Simulation summary

When GeLi4O6Si (space group #8) (-2.4% uniaxial strain parallel to [001]) is calculated with rigid-ion Morse (force field), the cell volume per atom is 10.4 Å3/atom. When Pb5SSe4 (space group #71) is calculated with PBEsol, the formation enthalpy is -0.54 eV/atom. When AgSeTeZr (space group #160) (under 8 GPa pressure) is calculated with PBEsol, the relative change in volume ΔV/V_0 is -8.706 %. When Si (elemental silicon) (space group #217) (under 2 GPa pressure) is calculated with SCC-DFTB (tight binding), the hole conductivity effective mass (directional harmonic mean) is 1.402 m_e. In the lab, Si (Fd-3m) at ambient pressure shows a hole mass of 0.49 m_e (300 K). We ran PBE on Ta10NiGa7 (space group P-31m) and found that its formation enthalpy is -0.24 eV/atom. We ran PBEsol on Ge6S5Se (space group #164) and found that its formation enthalpy is -0.28 eV/atom. When Li4AlGa3O8 (lithium aluminum gallium oxide) (space group #164) is calculated with MACE-MPA-0 (machine-learned potential) (remark: without LO-TO splitting), the highest optical phonon frequency at Γ is 884 cm^-1. When Sb3Ga2P5 (space group R3m) is calculated with PBEsol, the cell volume per atom is 25.1 Å3/atom.